First-principles data

1. clean Rh(111), MoO2Cl2 adsorbed on a full inhibitor layer of aniline (bound by aniline → C6H6N* + ½ H2; 3.0 per nm²), less one molecule per cell,, 0.99 nm² cell: r²SCAN+rVV10 (remark: r2SCAN+rVV10's magnetism here may be an artefact) shortest distance from the molecule's O to the surface's Rh 2.05 Å, shortest distance from the molecule's Mo to the surface's Rh 2.55 Å, height of the precursor's Mo above the undisturbed layer's top heavy atom 0.1 Å, net Bader charge of the adsorbed molecule -0.83 e